monoclinic HfO2, complex of a magnesium-on-hafnium substitution and a silicon-on-hafnium substitution (Mg(Hf)–Si(Hf)), charge -1, spin 1/2, about C1 symmetry, nucleus: Hf with 7 O at 2.06 to 2.24 Å, 3.06 Å from the atom with the most spin / DD-PBE0 on HSE06 geometries (remark: this charge is never the stable one) / local spin population from Voronoi analysis: -0.004 electrons
sapphire (Al2O3), complex of a lanthanum-on-aluminum substitution and an yttrium-on-aluminum substitution (La(Al)–Y(Al)), charge +2, spin 1, about C1 symmetry, nucleus: Y with 9 O at 2.03 to 2.83 Å, part of the defect, 6.12 Å from the atom with the most spin / PBEsol on HSE06 geometries / local spin population from Voronoi analysis: -0.003 electrons
4H-SiC (P63mc), B on C's site next to Ga on Si's site, 4H polytype, charge -1, spin 1/2, on the hexagonal site of Si and the quasi-cubic site of C, about Cs symmetry, nucleus: Si with 3 C at 1.89 to 1.90 Å and 1 B at 1.91 Å, 1.91 Å from the atom with the most spin / DD-PBE0 on HSE06 geometries / local spin population from Voronoi analysis: 0.012 electrons
ordered Hf0.5Zr0.5O2 (Pc), complex of an aluminum-on-hafnium substitution and a gallium-on-hafnium substitution (Al(Hf)–Ga(Hf)), polar orthorhombic phase, Hf and Zr in alternate (001) planes, charge -1, spin 1/2, about C1 symmetry, nucleus: Hf with 7 O at 2.05 to 2.30 Å, 3.59 Å from the atom with the most spin / HSE06 (remark: this charge is never the stable one) / local spin population from Voronoi analysis: 0.000 electrons / atomic d spin population ρ_d (PAW sphere): 0.001 electrons
hafnon (HfSiO4), complex of an aluminum-on-silicon substitution and a titanium-on-hafnium substitution (Al(Si)–Ti(Hf)), charge +1, spin 1, about C1 symmetry, nucleus: Hf with 8 O at 2.05 to 2.29 Å, 2.2 Å from the atom with the most spin / r²SCAN on HSE06 geometries / local spin population from Voronoi analysis: -0.011 electrons
cubic diamond (C), complex of a substitutional boron dopant and a substitutional boron dopant (B(C)–B(C)), charge -1, spin 1/2, about D3d symmetry, nucleus: C with 4 C at 1.53 to 1.55 Å, 2.44 Å from the atom with the most spin, mean of 6 alike / r²SCAN on HSE06 geometries / local spin population from Voronoi analysis: 0.029 electrons
bixbyite In2O3 (Ia-3), Ga on In's site next to Zn on In's site, charge 0, spin 1/2, on the In site with 6 O at a mean 2.18 Å and the In site with 6 O at a mean 2.19 Å, about C1 symmetry, nucleus: In with 6 O at 2.13 to 2.27 Å, 4.83 Å from the atom with the most spin / PBEsol on HSE06 geometries (remark: a lower, rearranged state exists) / local spin population from Voronoi analysis: 0.002 electrons
GaP, complex of a magnesium-on-gallium substitution and the phosphorus vacancy (Mg(Ga)–V(P)), charge -1, spin 1/2, about Cs symmetry, nucleus: P with 4 Ga at 2.35 to 2.38 Å, 2.38 Å from the atom with the most spin, mean of 2 alike / DD-PBE0 on HSE06 geometries / local spin population from Voronoi analysis: 0.066 electrons
wurtzite AlN (P63mc), Sb on N's site, charge -1, spin 1/2, about Cs symmetry, nucleus: Sb with 4 Al at 2.36 to 2.41 Å, part of the defect, 2.41 Å from the atom with the most spin / r²SCAN on HSE06 geometries / local spin population from Voronoi analysis: -0.001 electrons
monoclinic ZrO2, complex of a lanthanum-on-zirconium substitution and a niobium-on-zirconium substitution (La(Zr)–Nb(Zr)), charge +1, spin 1/2, about C1 symmetry, nucleus: La with 7 O at 2.31 to 2.43 Å, part of the defect, 4.39 Å from the atom with the most spin / HSE06 (remark: a lower, rearranged state exists) / local spin population from Voronoi analysis: 0.022 electrons / atomic s spin population ρ_s (PAW sphere): 0.003 electrons / N_p↑ − N_p↓ in the atom's PAW sphere: 0.014 electrons / atomic d spin population ρ_d (PAW sphere): 0.003 electrons / f-electron spin density integrated over the atomic PAW sphere: 0.003 electrons
beta-Ga2O3 (C2/m), F on O's site next to Mg on Ga's site, charge +1, spin 1/2, on the O site with 3 Ga at a mean 1.91 Å and the Ga site with 6 O at a mean 2.00 Å, about C1 symmetry, nucleus: F with 1 Ga at 1.90 Å and 1 Mg at 2.11 Å, part of the defect, 3.1 Å from the atom with the most spin / r²SCAN on HSE06 geometries / local spin population from Voronoi analysis: -0.001 electrons
Si, complex of a substitutional bismuth dopant and a substitutional platinum dopant (Bi(Si)–Pt(Si)), charge 0, spin 1/2, about Cs symmetry, nucleus: Si with 3 Si at 2.34 Å and 1 Bi at 2.62 Å, 4.34 Å from the atom with the most spin, mean of 2 alike / HSE06 (remark: the ground state is unsure) / local spin population from Voronoi analysis: 0.038 electrons / atomic s spin population ρ_s (PAW sphere): 0.001 electrons / N_p↑ − N_p↓ in the atom's PAW sphere: 0.012 electrons / atomic d spin population ρ_d (PAW sphere): 0.001 electrons
rutile TiO2, silver-on-titanium substitution (Ag(Ti)), charge 0, spin 1/2, about D2h symmetry, nucleus: Ti with 6 O at 1.90 to 2.01 Å, 3.6 Å from the atom with the most spin, mean of 4 alike / HSE06 (remark: this charge is never the stable one) / local spin population from Voronoi analysis: 0.010 electrons / N_p↑ − N_p↓ in the atom's PAW sphere: 0.001 electrons / atomic d spin population ρ_d (PAW sphere): 0.010 electrons
hexagonal La2O3 (P-3m1), nickel-on-lanthanum substitution (Ni(La)), charge +1, spin 2, about Cs symmetry, nucleus: La with 7 O at 2.35 to 2.79 Å, 3.93 Å from the atom with the most spin, mean of 2 alike / r²SCAN on HSE06 geometries (remark: a lower, rearranged state exists) / local spin population from Voronoi analysis: 0.006 electrons
Ge, titanium interstitial defect (Ti(i)), at the measured lattice, charge +1, spin 3/2, about Td symmetry, nucleus: Ge with 4 Ge at 2.45 Å, 6.19 Å from the atom with the most spin, mean of 12 alike / PBEsol on HSE06 geometries / local spin population from Voronoi analysis: 0.006 electrons
tetragonal rutile SnO2, mercury-on-tin substitution (Hg(Sn)), charge +1, spin 1/2, about C2h symmetry, nucleus: Sn with 6 O at 2.04 to 2.13 Å, 3.88 Å from the atom with the most spin, mean of 2 alike / PBEsol on HSE06 geometries / local spin population from Voronoi analysis: 0.000 electrons
GaAs, complex of an oxygen-on-arsenic substitution and a silicon-on-gallium substitution (O(As)–Si(Ga)), charge +1, spin 1/2, about C1 symmetry, nucleus: Ga with 3 As at 2.45 to 2.48 Å, with the most spin / HSE06 (remark: this charge is never the stable one) / local spin population from Voronoi analysis: 0.403 electrons / atomic s spin population ρ_s (PAW sphere): 0.110 electrons / N_p↑ − N_p↓ in the atom's PAW sphere: 0.188 electrons / atomic d spin population ρ_d (PAW sphere): -0.001 electrons
sinoite (Si2N2O), complex of a fluorine-on-oxygen substitution and a fluorine-on-oxygen substitution (F(O)–F(O)), charge -1, spin 1/2, about Cs symmetry, nucleus: Si with 3 N at 1.74 to 1.77 Å, 2.94 Å from the atom with the most spin, mean of 2 alike / r²SCAN on HSE06 geometries (remark: this charge is never the stable one) / local spin population from Voronoi analysis: 0.024 electrons
ZrSiO4 (I41/amd), oxygen–silicon divacancy (V(O)–V(Si)), charge -3, spin 1/2, about Cs symmetry, nucleus: Zr with 7 O at 2.14 to 2.30 Å, with the most spin / DD-PBE0 on HSE06 geometries / local spin population from Voronoi analysis: 0.517 electrons
zinc-blende Si0.5Ge0.5 (F-43m), zinc interstitial defect (Zn(i)), an ordered alloy, charge +1, spin 1/2, about Td symmetry, nucleus: Si with 4 Ge at 2.40 Å, 7.22 Å from the atom with the most spin, mean of 4 alike / DD-PBE0 on HSE06 geometries / local spin population from Voronoi analysis: 0.001 electrons
low quartz (SiO2), complex of a carbon-on-silicon substitution and a hafnium-on-silicon substitution (C(Si)–Hf(Si)), charge +1, spin 1/2, about C1 symmetry, nucleus: Hf with 4 O at 1.89 to 2.04 Å, part of the defect, 2.94 Å from the atom with the most spin / HSE06 / local spin population from Voronoi analysis: -0.002 electrons / atomic d spin population ρ_d (PAW sphere): -0.001 electrons
GaN, complex of an arsenic-on-nitrogen substitution and a manganese-on-gallium substitution (As(N)–Mn(Ga)), charge +1, spin 3/2, about Cs symmetry, nucleus: Ga with 4 N at 1.93 to 1.95 Å, 3.29 Å from the atom with the most spin, mean of 2 alike / PBEsol on HSE06 geometries / local spin population from Voronoi analysis: 0.013 electrons
bixbyite Y2O3, complex of a fluorine-on-oxygen substitution and the yttrium vacancy (F(O)–V(Y)), charge -1, spin 1/2, on the Y site with 6 O at a mean 2.28 Å, about C1 symmetry, nucleus: Y with 6 O at 2.21 to 2.37 Å, 2.28 Å from the atom with the most spin / PBEsol on HSE06 geometries (remark: this charge is never the stable one) / local spin population from Voronoi analysis: -0.010 electrons